Computed values

Within hybrid DFT (HSE06), H_i in the interface region of HfO2 on In-terminated InP(001) (1.3 Å into the InP from interface 2, the lower cation-terminated (001) face of InP against HfO2, bonded to 1 O at charge +1, bonded to 1 Hf + 1 In at charge -1) (remark: one site in one model; this method missed its lab check) is found to have an isotropic 115In hyperfine splitting constant of the atom bearing the most spin density, in the 0 charge state of 2317.9 MHz.